{"compound": "Zr8Ba8O23", "space_group": "P4/mmm", "system": "no spin", "method": "DFT-r2SCAN", "theoretical density [g/cm3]": 6.13, "cohesive energy of the solid [eV per atom]": 6.77}
{"compound": "InAl3N4", "space_group": "Cm", "method": "DFT-r2SCAN", "theoretical density [g/cm3]": 4.50, "E_hull (compound itself excluded from the hull) [meV per atom]": 85, "cohesive energy of the solid [eV per atom]": 5.20}
{"compound": "Ba2V3BF22", "space_group": "R3", "system": "start: r²SCAN", "method": "G₀W₀@r²SCAN", "minimum direct G0W0 band gap (r2SCAN starting point) [eV]": 8.04, "E_g,dir − E_g (G0W0 on r2SCAN) [eV]": 0.00}
{"compound": "FeCuC", "space_group": "P3m1", "method": "DFT-r2SCAN", "formation energy from the elements [eV per atom]": 0.6}